HfNb3Se6 (space group R-3, #148); MACE-MPA-0 (machine-learned potential); ΔEf -0.82 eV/atom
Ti4Ni4In2BiSb (space group I-4); r2SCAN+rVV10; ΔEf -0.47 eV/atom
Sr2NaLaIr (space group P4/mmm, #123); GGA-PBEsol; ΔEf -0.17 eV/atom
Ti3B2 (space group P4/mbm, #127); MS1; ΔEf -0.56 eV/atom
NbTi3C4 (space group Pmmm, #47); vdW-DF2; ΔEf -0.86 eV/atom
Cd3ZnO4 (space group I4/mmm); rSCAN (remark: doubtful: it includes the strain energy of another functional's geometry); ΔEf -1.30 eV/atom
RbLi2SbBr6 (space group R-3); LDA; ΔEf -1.50 eV/atom
LaGa2Si2 (space group P-3m1, #164); HSE06; ΔEf -0.40 eV/atom